Calculated properties

r2SCAN with spin–orbit coupling gives RhPt3 in P4/mmm, no. 123 a magnetic anisotropy constant of 6.31 MJ/m³, a magnetic anisotropy energy of 2.4 meV per magnetic atom, a magnetic anisotropy field of 37 T, a magnetic hardness parameter of 6.62 and a bound on the energy product of 36 kJ/m³. r2SCAN with spin–orbit coupling predicts that yttrium chromite (YCrO3) in R-3c, no. 167 has a magnetic anisotropy constant of 0.16 MJ/m³ and a magnetic anisotropy energy of 0.054 meV per magnetic atom. r2SCAN with spin–orbit coupling gives HfCo6Al5 in Cmmm, no. 65 a magnetic anisotropy constant of 0.10 MJ/m³ and a magnetic anisotropy energy of 0.016 meV per magnetic atom. r2SCAN with spin–orbit coupling predicts that Sc2CrRh9 in P4/mmm has a magnetic anisotropy constant of -0.19 MJ/m³ and a magnetic anisotropy energy of -0.20 meV per magnetic atom. r2SCAN with spin–orbit coupling predicts that Sc2CoPd in P4/mmm has a magnetic anisotropy constant of 0.12 MJ/m³ and a magnetic anisotropy energy of 0.049 meV per magnetic atom. r2SCAN with spin–orbit coupling predicts that MnCuGa in P6_3/mmc, no. 194 has a magnetic anisotropy constant of 0.46 MJ/m³ and a magnetic anisotropy energy of 0.12 meV per magnetic atom. r2SCAN with spin–orbit coupling gives Fe4Ni5Rh2 in P-1, no. 2 a magnetic anisotropy constant of 1.05 MJ/m³, a magnetic anisotropy energy of 0.095 meV per magnetic atom, a magnetic anisotropy field of 1.7 T, a magnetic hardness parameter of 0.75 and a bound on the energy product of 470 kJ/m³. r2SCAN with spin–orbit coupling gives CoNi in Pmmn, no. 59 a magnetic anisotropy constant of 0.087 MJ/m³ and a magnetic anisotropy energy of 0.0057 meV per magnetic atom. As measured, Co0.5Ni0.5 (alloy, Fm-3m) has a magnetic anisotropy constant of -0.0108 MJ/m³ (293 K, K1; composition in %). r2SCAN with spin–orbit coupling gives CrNiAs in P-62m, no. 189 a magnetic anisotropy constant of -0.23 MJ/m³ and a magnetic anisotropy energy of -0.057 meV per magnetic atom. r2SCAN with spin–orbit coupling gives RbGd2F7 in Cmmm, no. 65 a magnetic anisotropy constant of 0.16 MJ/m³ and a magnetic anisotropy energy of 0.090 meV per magnetic atom. r2SCAN with spin–orbit coupling predicts that Mn2FeGe in F-43m, no. 216 has a magnetic anisotropy constant of 1.19 MJ/m³ and a magnetic anisotropy energy of 0.13 meV per magnetic atom. r2SCAN with spin–orbit coupling predicts that KHgRuBr6 in P312, no. 149 has a magnetic anisotropy constant of -1.11 MJ/m³ and a magnetic anisotropy energy of -2.0 meV per magnetic atom. r2SCAN with spin–orbit coupling gives TaMo3Fe8 in P3m1, no. 156 a magnetic anisotropy constant of -0.076 MJ/m³ and a magnetic anisotropy energy of -0.0094 meV per magnetic atom. r2SCAN with spin–orbit coupling predicts that AgZn2MnS4 in I-42m has a magnetic anisotropy constant of -0.28 MJ/m³. r2SCAN with spin–orbit coupling gives La2Fe3Co in R-3m, no. 166 a magnetic anisotropy constant of -0.39 MJ/m³ and a magnetic anisotropy energy of -0.065 meV per magnetic atom. r2SCAN with spin–orbit coupling predicts that Fe4Pd5Pt in P4/mmm, no. 123 has a magnetic anisotropy constant of -0.51 MJ/m³ and a magnetic anisotropy energy of -0.11 meV per magnetic atom. r2SCAN with spin–orbit coupling predicts that Ni3Ir in Cmmm, no. 65 has a magnetic anisotropy constant of 2.36 MJ/m³, a magnetic anisotropy energy of 0.23 meV per magnetic atom, a magnetic anisotropy field of 9.3 T, a magnetic hardness parameter of 2.71 and a bound on the energy product of 80 kJ/m³. r2SCAN with spin–orbit coupling gives Y2MnPt3Si4 in P-4m2, no. 115 a magnetic anisotropy constant of 0.76 MJ/m³ and a magnetic anisotropy energy of 0.81 meV per magnetic atom. r2SCAN with spin–orbit coupling predicts that CrPd14Sn in P4/mmm, no. 123 has a magnetic anisotropy constant of 0.020 MJ/m³ and a magnetic anisotropy energy of 0.030 meV per magnetic atom. r2SCAN with spin–orbit coupling predicts that CrNiB in C2/m has a magnetic anisotropy constant of 0.38 MJ/m³ and a magnetic anisotropy energy of 0.067 meV per magnetic atom. r2SCAN with spin–orbit coupling gives MoNi3Pt2 in C2/m, no. 12 a magnetic anisotropy constant of 0.57 MJ/m³ and a magnetic anisotropy energy of 0.14 meV per magnetic atom. r2SCAN with spin–orbit coupling predicts that PdPt4Ag in P4/mmm, no. 123 has a magnetic anisotropy constant of -0.22 MJ/m³, a magnetic anisotropy energy of -0.043 meV per magnetic atom and a spin magnetisation of 0.08 T. r2SCAN with spin–orbit coupling gives Zr6CrAl2 in P-62m a magnetic anisotropy constant of 0.053 MJ/m³ and a magnetic anisotropy energy of 0.063 meV per magnetic atom. r2SCAN with spin–orbit coupling predicts that CaCo4B in P6/mmm, no. 191 has a magnetic anisotropy constant of 1.46 MJ/m³ and a magnetic anisotropy energy of 0.17 meV per magnetic atom. r2SCAN with spin–orbit coupling predicts that Ni4CuAl in P-1, no. 2 has a magnetic anisotropy constant of 0.12 MJ/m³, a magnetic anisotropy energy of 0.016 meV per magnetic atom, a magnetic anisotropy field of 1.4 T, a magnetic hardness parameter of 1.85 and a bound on the energy product of 9 kJ/m³. r2SCAN with spin–orbit coupling predicts that NiRh2Ir in C2/m, no. 12 has a magnetic anisotropy constant of 2.23 MJ/m³ and a magnetic anisotropy energy of 0.73 meV per magnetic atom. r2SCAN with spin–orbit coupling gives Ca3Mn2Si4O14 in C2/c, no. 15 a magnetic anisotropy constant of 0.052 MJ/m³ and a magnetic anisotropy energy of 0.044 meV per magnetic atom. r2SCAN with spin–orbit coupling predicts that NiPt3Zn2 in P4/mmm, no. 123 has a magnetic anisotropy constant of 3.95 MJ/m³ and a magnetic anisotropy energy of 2.0 meV per magnetic atom. r2SCAN with spin–orbit coupling gives MgHf3Co8 in P3m1 a magnetic anisotropy constant of -0.34 MJ/m³ and a magnetic anisotropy energy of -0.043 meV per magnetic atom. r2SCAN with spin–orbit coupling predicts that Ti2Co3Zn2 in R-3m, no. 166 has a magnetic anisotropy constant of 0.057 MJ/m³ and a magnetic anisotropy energy of 0.011 meV per magnetic atom. r2SCAN with spin–orbit coupling gives CoNiCuGe in F-43m, no. 216 a magnetic anisotropy constant of 0.19 MJ/m³ and a magnetic anisotropy energy of 0.055 meV per magnetic atom. r2SCAN with spin–orbit coupling gives Ni3PdPt3 in R-3, no. 148 a magnetic anisotropy constant of -0.53 MJ/m³ and a magnetic anisotropy energy of -0.10 meV per magnetic atom.